Simulation summary

AlB2N3 in I-4m2
functional: DFT-PBEsol
elastic constant C33: 606.4 GPa
elastic constant C44: 240.0 GPa
Poisson's ratio (Hill average): 0.205
Vickers hardness (empirical estimate): 33.49 GPa
longitudinal speed of sound in a polycrystal: 13.17 km/s
transverse speed of sound in a polycrystal: 8.023 km/s

SnSi5 in I-4m2
functional: DFT (LDA)
elastic constant C33: 136.5 GPa
elastic constant C44: 61.27 GPa
Poisson's ratio (Hill average): 0.245
Vickers hardness (empirical estimate): 7.802 GPa
longitudinal speed of sound in a polycrystal: 6.833 km/s
transverse speed of sound in a polycrystal: 3.973 km/s

Ta2MoN3 in P-6
functional: DFT-PBEsol
elastic constant C33: 612.7 GPa
elastic constant C44: 155.9 GPa
Drude plasma energy (mean over directions): 4.245 eV
Drude plasma energy (in the basal plane): 4.330 eV
Drude plasma energy (along c): 4.072 eV
resistivity times mean free path, ρλ (mean over directions): 12.34 10⁻¹⁶ Ω m²

delafossite AgInO2 in R-3m, -1% biaxial strain in the (0001) plane
functional: DFT-PBEsol
elastic constant C33: 334.8 GPa
elastic constant C44: 10.17 GPa
energy relative to the unstrained cell: 2.176 meV/atom
mean in-plane stress, positive in tension: -2.014 GPa
Poisson's ratio (Hill average): 0.389